DFT-r2SCAN run on TbS in No. 225 finished: resistivity at 300 K of a square wire 8 nm wide in r2SCAN, with any correction for spin-orbit coupling = 30.8 μΩ cm, Drude lifetime of the electrons at 300 K = 4.49 fs, phonon-limited resistivity at 77 K by Ziman's formula in r2SCAN, with any correction for spin-orbit coupling = 4.32 μΩ cm, plasma energy in r2SCAN = 7.06 eV, rise of the phonon-limited resistivity with temperature at 300 K in r2SCAN, with any correction for spin-orbit coupling = 0.351 % per K, ratio of the highest to the lowest resistivity by direction in r2SCAN, with any correction for spin-orbit coupling = 1.00
DFT-r2SCAN run on Zr3CN2 in P-3m1 finished: resistivity at 300 K of a square wire 8 nm wide in r2SCAN, with any correction for spin-orbit coupling = 27.0 μΩ cm, Drude lifetime of the electrons at 300 K in r2SCAN, with any correction for spin-orbit coupling = 6.1 fs, phonon-limited resistivity at 77 K by Ziman's formula = 1.19 μΩ cm, plasma energy in r2SCAN, with any correction for spin-orbit coupling = 7.15 eV, rise of the phonon-limited resistivity with temperature at 300 K in r2SCAN, with any correction for spin-orbit coupling = 0.449 % per K, ratio of the highest to the lowest resistivity by direction in r2SCAN, with any correction for spin-orbit coupling = 1.01
DFT-r2SCAN run on Sr2N in No. 166 finished: resistivity at 300 K of a square wire 8 nm wide in r2SCAN, with any correction for spin-orbit coupling = 28.1 μΩ cm, Drude lifetime of the electrons at 300 K in r2SCAN, with any correction for spin-orbit coupling = 85.1 fs, phonon-limited resistivity at 77 K by Ziman's formula in r2SCAN, with any correction for spin-orbit coupling = 1.15 μΩ cm, plasma energy in r2SCAN, with any correction for spin-orbit coupling = 2.61 eV, rise of the phonon-limited resistivity with temperature at 300 K in r2SCAN, with any correction for spin-orbit coupling = 0.385 % per K, ratio of the highest to the lowest resistivity by direction = 16.32
DFT-r2SCAN run on Mg2Cu3Si in No. 194 finished: resistivity at 300 K of a square wire 8 nm wide in r2SCAN, with any correction for spin-orbit coupling = 12.3 μΩ cm, Drude lifetime of the electrons at 300 K in r2SCAN, with any correction for spin-orbit coupling = 23.5 fs, phonon-limited resistivity at 77 K by Ziman's formula = 0.77 μΩ cm, plasma energy in r2SCAN, with any correction for spin-orbit coupling = 5.42 eV, rise of the phonon-limited resistivity with temperature at 300 K in r2SCAN, with any correction for spin-orbit coupling = 0.390 % per K, ratio of the highest to the lowest resistivity by direction in r2SCAN, with any correction for spin-orbit coupling = 2.30
DFT-r2SCAN run on Nb5Si3B in No. 193 finished: resistivity at 300 K of a square wire 8 nm wide in r2SCAN, with any correction for spin-orbit coupling = 51.2 μΩ cm, Drude lifetime of the electrons at 300 K = 9.7 fs, phonon-limited resistivity at 77 K by Ziman's formula in r2SCAN, with any correction for spin-orbit coupling = 4.22 μΩ cm, plasma energy in r2SCAN = 3.56 eV, rise of the phonon-limited resistivity with temperature at 300 K in r2SCAN, with any correction for spin-orbit coupling = 0.401 % per K, ratio of the highest to the lowest resistivity by direction in r2SCAN, with any correction for spin-orbit coupling = 1.23
DFT-r2SCAN run on CsCl-type RuGa finished: resistivity at 300 K of a square wire 8 nm wide in r2SCAN, with any correction for spin-orbit coupling = 16.2 μΩ cm, Drude lifetime of the electrons at 300 K in r2SCAN, with any correction for spin-orbit coupling = 8.0 fs, phonon-limited resistivity at 77 K by Ziman's formula in r2SCAN, with any correction for spin-orbit coupling = 1.80 μΩ cm, plasma energy in r2SCAN, with any correction for spin-orbit coupling = 7.61 eV, rise of the phonon-limited resistivity with temperature at 300 K in r2SCAN, with any correction for spin-orbit coupling = 0.355 % per K, ratio of the highest to the lowest resistivity by direction = 1.00
DFT-r2SCAN run on Ti8ON4 in P-4m2 finished: resistivity at 300 K of a square wire 8 nm wide in r2SCAN, with any correction for spin-orbit coupling = 95.9 μΩ cm, Drude lifetime of the electrons at 300 K in r2SCAN, with any correction for spin-orbit coupling = 6.7 fs, phonon-limited resistivity at 77 K by Ziman's formula in r2SCAN, with any correction for spin-orbit coupling = 9.13 μΩ cm, plasma energy in r2SCAN, with any correction for spin-orbit coupling = 2.92 eV, rise of the phonon-limited resistivity with temperature at 300 K in r2SCAN, with any correction for spin-orbit coupling = 0.419 % per K, ratio of the highest to the lowest resistivity by direction in r2SCAN, with any correction for spin-orbit coupling = 1.17
DFT-r2SCAN run on ScNb4C4 in No. 87 finished: resistivity at 300 K of a square wire 8 nm wide in r2SCAN, with any correction for spin-orbit coupling = 15.8 μΩ cm, Drude lifetime of the electrons at 300 K in r2SCAN, with any correction for spin-orbit coupling = 21.4 fs, phonon-limited resistivity at 77 K by Ziman's formula in r2SCAN, with any correction for spin-orbit coupling = 1.16 μΩ cm, plasma energy in r2SCAN, with any correction for spin-orbit coupling = 3.92 eV, rise of the phonon-limited resistivity with temperature at 300 K in r2SCAN, with any correction for spin-orbit coupling = 0.456 % per K, ratio of the highest to the lowest resistivity by direction = 2.37
DFT-r2SCAN run on Ba2Pd3 in No. 64 finished: resistivity at 300 K of a square wire 8 nm wide in r2SCAN, with any correction for spin-orbit coupling = 60.4 μΩ cm, Drude lifetime of the electrons at 300 K = 32.5 fs, phonon-limited resistivity at 77 K by Ziman's formula in r2SCAN, with any correction for spin-orbit coupling = 7.38 μΩ cm, plasma energy in r2SCAN = 2.15 eV, rise of the phonon-limited resistivity with temperature at 300 K in r2SCAN, with any correction for spin-orbit coupling = 0.340 % per K, ratio of the highest to the lowest resistivity by direction in r2SCAN, with any correction for spin-orbit coupling = 2.05
DFT-r2SCAN run on ScO in No. 59 finished: resistivity at 300 K of a square wire 8 nm wide in r2SCAN, with any correction for spin-orbit coupling = 48.7 μΩ cm, Drude lifetime of the electrons at 300 K in r2SCAN, with any correction for spin-orbit coupling = 22.5 fs, phonon-limited resistivity at 77 K by Ziman's formula in r2SCAN, with any correction for spin-orbit coupling = 2.90 μΩ cm, plasma energy in r2SCAN, with any correction for spin-orbit coupling = 2.30 eV, rise of the phonon-limited resistivity with temperature at 300 K in r2SCAN, with any correction for spin-orbit coupling = 0.442 % per K, ratio of the highest to the lowest resistivity by direction = 3.83
DFT-r2SCAN run on Ti6AlSi in P-6m2 finished: resistivity at 300 K of a square wire 8 nm wide in r2SCAN, with any correction for spin-orbit coupling = 73.8 μΩ cm, Drude lifetime of the electrons at 300 K in r2SCAN, with any correction for spin-orbit coupling = 8.8 fs, phonon-limited resistivity at 77 K by Ziman's formula in r2SCAN, with any correction for spin-orbit coupling = 10.81 μΩ cm, plasma energy in r2SCAN, with any correction for spin-orbit coupling = 2.47 eV, rise of the phonon-limited resistivity with temperature at 300 K = 0.381 % per K, ratio of the highest to the lowest resistivity by direction in r2SCAN, with any correction for spin-orbit coupling = 2.18
DFT-r2SCAN run on Zr2NbGe2 in No. 127 finished: resistivity at 300 K of a square wire 8 nm wide in r2SCAN, with any correction for spin-orbit coupling = 44.2 μΩ cm, Drude lifetime of the electrons at 300 K in r2SCAN, with any correction for spin-orbit coupling = 21.8 fs, phonon-limited resistivity at 77 K by Ziman's formula in r2SCAN, with any correction for spin-orbit coupling = 2.41 μΩ cm, plasma energy in r2SCAN, with any correction for spin-orbit coupling = 3.50 eV, rise of the phonon-limited resistivity with temperature at 300 K = 0.371 % per K, ratio of the highest to the lowest resistivity by direction in r2SCAN, with any correction for spin-orbit coupling = 1.13
DFT-r2SCAN run on MgTi2N3 in Immm, spin-orbit: if heavy finished: resistivity at 300 K of a square wire 8 nm wide in r2SCAN, with any correction for spin-orbit coupling = 33.1 μΩ cm
DFT-r2SCAN run on Nb2CH in No. 156 finished: resistivity at 300 K of a square wire 8 nm wide in r2SCAN, with any correction for spin-orbit coupling = 25.1 μΩ cm, Drude lifetime of the electrons at 300 K in r2SCAN, with any correction for spin-orbit coupling = 14.7 fs, phonon-limited resistivity at 77 K by Ziman's formula in r2SCAN, with any correction for spin-orbit coupling = 1.03 μΩ cm, plasma energy in r2SCAN, with any correction for spin-orbit coupling = 5.53 eV, rise of the phonon-limited resistivity with temperature at 300 K in r2SCAN, with any correction for spin-orbit coupling = 0.431 % per K, ratio of the highest to the lowest resistivity by direction = 1.01
DFT-r2SCAN run on VTc2Si in No. 225 finished: resistivity at 300 K of a square wire 8 nm wide in r2SCAN, with any correction for spin-orbit coupling = 20.8 μΩ cm, Drude lifetime of the electrons at 300 K in r2SCAN, with any correction for spin-orbit coupling = 17.6 fs, phonon-limited resistivity at 77 K by Ziman's formula in r2SCAN, with any correction for spin-orbit coupling = 1.10 μΩ cm, plasma energy in r2SCAN, with any correction for spin-orbit coupling = 4.86 eV, rise of the phonon-limited resistivity with temperature at 300 K in r2SCAN, with any correction for spin-orbit coupling = 0.395 % per K, ratio of the highest to the lowest resistivity by direction = 1.00
DFT-r2SCAN run on TiVB4 in No. 191 finished: resistivity at 300 K of a square wire 8 nm wide in r2SCAN, with any correction for spin-orbit coupling = 17.8 μΩ cm, Drude lifetime of the electrons at 300 K in r2SCAN, with any correction for spin-orbit coupling = 19.0 fs, phonon-limited resistivity at 77 K by Ziman's formula in r2SCAN, with any correction for spin-orbit coupling = 0.30 μΩ cm, plasma energy in r2SCAN, with any correction for spin-orbit coupling = 5.68 eV, rise of the phonon-limited resistivity with temperature at 300 K in r2SCAN, with any correction for spin-orbit coupling = 0.505 % per K, ratio of the highest to the lowest resistivity by direction = 1.17
DFT-r2SCAN run on Nb4AlC3 MAX phase finished: resistivity at 300 K of a square wire 8 nm wide in r2SCAN, with any correction for spin-orbit coupling = 53.2 μΩ cm, Drude lifetime of the electrons at 300 K in r2SCAN, with any correction for spin-orbit coupling = 12.3 fs, phonon-limited resistivity at 77 K by Ziman's formula in r2SCAN, with any correction for spin-orbit coupling = 4.05 μΩ cm, plasma energy in r2SCAN, with any correction for spin-orbit coupling = 3.06 eV, rise of the phonon-limited resistivity with temperature at 300 K in r2SCAN, with any correction for spin-orbit coupling = 0.425 % per K, ratio of the highest to the lowest resistivity by direction in r2SCAN, with any correction for spin-orbit coupling = 2.46
DFT-r2SCAN run on CuIn2Se4 in I-4 finished: resistivity at 300 K of a square wire 8 nm wide in r2SCAN, with any correction for spin-orbit coupling = 97.5 μΩ cm, Drude lifetime of the electrons at 300 K = 11.58 fs, phonon-limited resistivity at 77 K by Ziman's formula in r2SCAN, with any correction for spin-orbit coupling = 14.02 μΩ cm, plasma energy in r2SCAN = 2.51 eV, rise of the phonon-limited resistivity with temperature at 300 K in r2SCAN, with any correction for spin-orbit coupling = 0.346 % per K, ratio of the highest to the lowest resistivity by direction in r2SCAN, with any correction for spin-orbit coupling = 1.07
DFT-r2SCAN run on Mg2NiIn8 in No. 123 finished: resistivity at 300 K of a square wire 8 nm wide in r2SCAN, with any correction for spin-orbit coupling = 26.2 μΩ cm, Drude lifetime of the electrons at 300 K in r2SCAN, with any correction for spin-orbit coupling = 6.2 fs, phonon-limited resistivity at 77 K by Ziman's formula in r2SCAN, with any correction for spin-orbit coupling = 3.66 μΩ cm, plasma energy in r2SCAN, with any correction for spin-orbit coupling = 6.90 eV, rise of the phonon-limited resistivity with temperature at 300 K in r2SCAN, with any correction for spin-orbit coupling = 0.342 % per K, ratio of the highest to the lowest resistivity by direction in r2SCAN, with any correction for spin-orbit coupling = 1.42
DFT-r2SCAN run on Mn5Si3-type Zr5Si3 in No. 193 finished: resistivity at 300 K of a square wire 8 nm wide in r2SCAN, with any correction for spin-orbit coupling = 34.0 μΩ cm, Drude lifetime of the electrons at 300 K in r2SCAN, with any correction for spin-orbit coupling = 16.2 fs, phonon-limited resistivity at 77 K by Ziman's formula in r2SCAN, with any correction for spin-orbit coupling = 5.12 μΩ cm, plasma energy in r2SCAN, with any correction for spin-orbit coupling = 2.80 eV, rise of the phonon-limited resistivity with temperature at 300 K in r2SCAN, with any correction for spin-orbit coupling = 0.374 % per K, ratio of the highest to the lowest resistivity by direction = 2.03
DFT-r2SCAN run on Zr4RhGa in No. 97 finished: resistivity at 300 K of a square wire 8 nm wide in r2SCAN, with any correction for spin-orbit coupling = 47.0 μΩ cm, Drude lifetime of the electrons at 300 K in r2SCAN, with any correction for spin-orbit coupling = 6.3 fs, phonon-limited resistivity at 77 K by Ziman's formula in r2SCAN, with any correction for spin-orbit coupling = 15.33 μΩ cm, plasma energy in r2SCAN, with any correction for spin-orbit coupling = 3.13 eV, rise of the phonon-limited resistivity with temperature at 300 K in r2SCAN, with any correction for spin-orbit coupling = 0.348 % per K, ratio of the highest to the lowest resistivity by direction = 3.54
DFT-r2SCAN run on TiV2C in No. 63 finished: resistivity at 300 K of a square wire 8 nm wide in r2SCAN, with any correction for spin-orbit coupling = 49.7 μΩ cm, Drude lifetime of the electrons at 300 K in r2SCAN, with any correction for spin-orbit coupling = 9.4 fs, phonon-limited resistivity at 77 K by Ziman's formula in r2SCAN, with any correction for spin-orbit coupling = 3.08 μΩ cm, plasma energy in r2SCAN, with any correction for spin-orbit coupling = 3.32 eV, rise of the phonon-limited resistivity with temperature at 300 K = 0.428 % per K, ratio of the highest to the lowest resistivity by direction in r2SCAN, with any correction for spin-orbit coupling = 1.81
DFT-r2SCAN run on Y5Se4S in No. 139 finished: resistivity at 300 K of a square wire 8 nm wide in r2SCAN, with any correction for spin-orbit coupling = 53.9 μΩ cm, Drude lifetime of the electrons at 300 K in r2SCAN, with any correction for spin-orbit coupling = 3.8 fs, phonon-limited resistivity at 77 K by Ziman's formula in r2SCAN, with any correction for spin-orbit coupling = 10.36 μΩ cm, plasma energy in r2SCAN, with any correction for spin-orbit coupling = 5.10 eV, rise of the phonon-limited resistivity with temperature at 300 K = 0.346 % per K, ratio of the highest to the lowest resistivity by direction in r2SCAN, with any correction for spin-orbit coupling = 2.26
DFT-r2SCAN run on Nb2CuSi2 in No. 12, spin-orbit: if heavy finished: resistivity at 300 K of a square wire 8 nm wide in r2SCAN, with any correction for spin-orbit coupling = 50.2 μΩ cm